Sc$_3$Ag$_2$Zn intermetallic (#123) was studied in r2SCAN meta-GGA, where its interband contribution to ε$_2$ at 0.5 eV equals 71, its interband contribution to ε$_2$ at 0.75 eV equals 25, its interband contribution to ε$_2$ at 1 eV equals 15, its interband contribution to ε$_2$ at 1.25 eV equals 14, its interband contribution to ε$_2$ at 1.5 eV equals 13 and its interband contribution to ε$_2$ at 2 eV equals 8.9.
Within r2SCAN meta-GGA, Ti$_4$Ru$_3$Al intermetallic (#47) is found to have an interband contribution to ε$_2$ at 0.5 eV of 27, an interband contribution to ε$_2$ at 0.75 eV of 31, an interband contribution to ε$_2$ at 1 eV of 31, an interband contribution to ε$_2$ at 1.25 eV of 33, an interband contribution to ε$_2$ at 1.5 eV of 37 and an interband contribution to ε$_2$ at 2 eV of 31.
Ir$_6$ZnGa$_5$ intermetallic (#71) was studied in r2SCAN meta-GGA, where its elastic constant C$_{11}$ equals 377 GPa, its elastic constant C$_{12}$ equals 182 GPa, its elastic constant C$_{13}$ equals 184 GPa, its elastic constant C$_{22}$ equals 374 GPa, its elastic constant C$_{23}$ equals 181 GPa and its elastic constant C$_{33}$ equals 376 GPa.
FeCoRh$_2$ intermetallic (#123) was studied in r2SCAN meta-GGA, where its λ at the reflectance dip equals 550 nm and its reflectance at the local minimum of the reflection spectrum equals 56 %.
the copper cadmium gallium sulfide CuCd$_2$GaS$_4$ (#8) was studied in r2SCAN meta-GGA, where its G-modulus equals 22.6 GPa, its tensile modulus equals 60.6 GPa, its Poisson ratio equals 0.34, its theoretical density equals 4.62 g/cm3, its bulk modulus B equals 63.6 GPa and its universal anisotropy index A^U equals 0.40.
Within r2SCAN meta-GGA, the calcium rhodium zinc silicide CaRhZnSi$_2$ (#119) is found to have a real part of the dielectric function at 633 nm of -2.0 and an Im(ε) at 633 nm of 7.9.
Within r2SCAN meta-GGA, the cadmium platinum oxide Cd$_2$PtO$_4$ (#55) is found to have a density of states effective mass for electrons of 0.28 mₑ, a N$_c$ at room temperature of 3.7e+18 cm^-3, an energy offset of the second conduction band from the first of 0.48 eV, a hole effective mass m$_h$* of 1.3 mₑ, a density-of-states mass m$_d$* for holes of 1.3 mₑ and an effective valence band density of states (300 K) of 3.9e+19 cm^-3.
Within r2SCAN+rVV10 shifted to the HSE06 gap, CsMnS2 (C2/m) is found to have a calculated offset of the absorption onset above the band gap of 0.27 eV, a photon energy at which the direct absorption coefficient reaches 10 μm⁻¹ of 3.04 eV, a direct optical absorption coefficient α at λ = 589 nm of 2.2 per μm and a photovoltaic efficiency limit of a 0.5 μm film from direct optical transitions of 24.4 %.
Within r2SCAN meta-GGA, YSc8 (I4/mmm) is found to have a λ at the reflectance dip of 420 nm and a reflectance at the local minimum of the reflection spectrum of 39 %.
Within r2SCAN meta-GGA, La$_2$GeSi (#38) is found to have a calculated electronic band gap of 0.00 eV.
the iron platinum germanide Fe$_2$Pt$_5$Ge (#55) was studied in r2SCAN meta-GGA, where its D(E$_F$) with spin-orbit interaction equals 0.59 per eV per atom.
Within r2SCAN meta-GGA, YMgPtZn (F-43m) is found to have a V/N of 19.1 Å3/atom.
Ca2AgSn5 (I-42m) was studied in r2SCAN meta-GGA, where its interband contribution to ε$_2$ at 0.5 eV equals 83, its interband contribution to ε$_2$ at 0.75 eV equals 41, its interband contribution to ε$_2$ at 1 eV equals 45, its interband contribution to ε$_2$ at 1.25 eV equals 51, its interband contribution to ε$_2$ at 1.5 eV equals 48 and its interband contribution to ε$_2$ at 2 eV equals 25.
Within r2SCAN+rVV10 shifted to the HSE06 gap, RhS$_2$O$_6$F$_2$ (#2) is found to have a refractive index in the long-wavelength limit of 1.65, an ε$_∞$ of 2.73, a real refractive index (589 nm) of 1.67, a double refraction at long wavelengths of 0.121, a double refraction for 589 nm light of 0.136 and a constringence of 41.
Within HSE06 hybrid DFT, Rb3KHg2F9 (P-3m1) is found to have a calculated energy gap for one spin direction of 4.39 eV.
the strontium chromium uranium oxide Sr$_2$CrUO$_6$ (#14) was studied in r2SCAN+U, where its Cr quadrupolar coupling constant C$_Q$ (absolute value) equals 0.518 MHz and its highest nuclear quadrupole resonance frequency of chromium equals 0.270 MHz.